{"compound": "Al atom replacing W at the coincident-lattice interface between tetragonal WSi2(110) and the Si-terminated (111) face of 3C-SiC", "system": "A = 0.71 nm² per solute, coincidence lattice of 4:9 surface meshes, azimuthal rotation 0.2°, SiC strained by -1.7% and -2.5%", "method": "r2SCAN", "remark": "not checked against measurements; an idealized interface, with no sites tried inside the SiC", "free-surface segregation energy from a substitutional site in bulk WSi2 (negative if bound) (solute on the WSi2 fracture surface) [eV]": -3.39}